First-principles data

loss of one O atom from adsorbed HCO to the surface, forming CH* and O*, on Al-terminated NiAl(100) / RPBE//rev-vdW-DF2 / activation energy (E<sub>a</sub>) relative to the adsorbed reactant state: 0.44 eV
a free-standing (001) film of 6 cation layers cut from polar orthorhombic (Pca21) ZrO2, polar axis c, 1×2 cell, with 2 × (OH⁻ added on the positive face and H⁺ added on the negative face), doped with 1 La for Zr and 1 interstitial H per 53 Å² cell, dopants in the middle layers / r2SCAN on r2SCAN+rVV10 geometries (remark: not checked against measurements; includes a rearrangement of a face; sensitive to the arrangement of H; its sign can depend on which middle layer the dopants took) / change in vacuum-level discontinuity on dopant incorporation (surface with positive polarization charge minus surface with negative polarization charge): -1.05 eV
IrAl [Pm-3m], vacancy-mediated migration of potassium, substituting for Ir, as a complex with a vacant Ir site / optB86b-vdW on r2SCAN geometries (remark: the same calculation in r2SCAN missed its lab check; an upper bound) / diffusion activation energy at constant vacancy concentration: 4.26 eV
initially adsorbate-free anatase TiO<sub>2</sub>(001) with 10.9 O per nm² swapped for S, 1.28 nm² slab cell / r2SCAN+rVV10 (remark: a rebuilt layer, which a real surface needn't reach; the starting surface has a lower form) / mean net atomic charge (Bader) of added S with 2 Ti neighbors: -0.88 e / d_S-Ti (avg.), added S bound to 2 Ti: 2.306 angstrom